First-principles data

| compound | space group | case | theory | result | observed |
|---|---|---|---|---|---|
| tetragonal SrAc2S2H4 | I4/mmm | - | DFT-HSE06 | lattice parameter along the a axis 4.187 Å; unit-cell parameter c 19.50 Å; density 5.925 g/cm^3; average nearest-neighbour interatomic distance 2.660 Å | - |
| cubic AuIn2 | Fm-3m | - | DFT-r2SCAN | lattice parameter along the a axis 6.579 Å; density 9.952 g/cm^3; average nearest-neighbour interatomic distance 2.849 Å; mean separation ⟨d⟩ between gold and its 8 closest neighbors 2.849 Å | a = 6.51 Å (CaF2 type), density = 10.3 g/cm³ |
| monoclinic K2PbHfTe4 | P2/m | at 1.5 GPa | DFT-HSE06 | lattice parameter along the a axis 7.817 Å; unit-cell parameter b 4.330 Å; unit-cell parameter c 8.311 Å; density 5.996 g/cm^3; average nearest-neighbour interatomic distance 3.073 Å; shortest Hf nearest-neighbour distance 2.870 Å | - |
| trigonal CsAgSnCl6 | P312 | - | DFT-HSE06 | lattice parameter along the a axis 6.943 Å; unit-cell parameter c 7.623 Å; density 2.986 g/cm^3; average nearest-neighbour interatomic distance 2.607 Å | - |